monoclinic MgCdSSe (Cm, #8) was studied in HSE06, where its computed maximum bandgap in the neighbourhood of the Fermi energy equals 2.605 eV and its computed occupied-unoccupied gap equals 2.605 eV.
Within HSE06, the (110) surface of Sc2MoMn (P4mm) (8.5 Å film) is found to have a near-Fermi-level density of states (DOS, window half-width ≈ 0.2 eV) of 0.459 states/eV per atom.